First-principles data

Task: estimate the r2SCAN+rVV10 result for the etch step (*O)2SiF2 + CHF3(g) → (*O)SiF3 + *OCHF2 (CHF3 breaking the Si-O back bond) on fluorine-terminated (0001) surface of α-quartz SiO2 (9.7 F atoms per nm²) (1.44 nm² cell) (remark: not checked against measurements).
Answer: pre-reaction adsorption energy (negative = favorable) -0.24 eV, ΔE (separated reactants → product) 1.05 eV and reaction energy ΔE at the best site identified (product minus isolated reactants) 0.61 eV

Task: estimate the scalar-relativistic MP2 result for an isolated Ti⁰–Sr⁰ atom pair (lowest electronic state found, head-on collision, by centre-of-mass energy) (remark: not checked against measurements).
Answer: r_min at 3 eV 1.929 Å, r_min at 10 eV 1.636 Å, r_min at 30 eV 1.352 Å, r_min at 100 eV 1.061 Å, r_min at 300 eV 0.813 Å and r_min at 1000 eV 0.566 Å